First-principles data

1. Ru(0001) with a quarter monolayer of atomic oxygen adsorbed at hcp hollows in a (2×2) arrangement, intact adsorbed ZnMe2, coverage 0.99 per nm²: r²SCAN on r²SCAN+rVV10 geometries (remark: at best metastable, as a reacted form is lower) work function of the adsorbate-covered surface 4.82 eV